r2SCAN+rVV10 run on Ba2CrSbO6 (space group Fm-3m) finished: heat of formation = -2.60 eV per atom
HSE06 hybrid DFT run on YMn₂O₄ (space group I4₁/a, no. 88) finished: electronic band gap at the HSE06 level = 2.01 eV
r2SCAN+rVV10 run on Au₂Sc₅F₂₁ (space group P-1, no. 2) finished: calculated electronic band gap = 2.87 eV
r2SCAN+U run on FeTi₂VO₇ (space group P-1, no. 2) finished: calculated smallest direct gap = 0.88 eV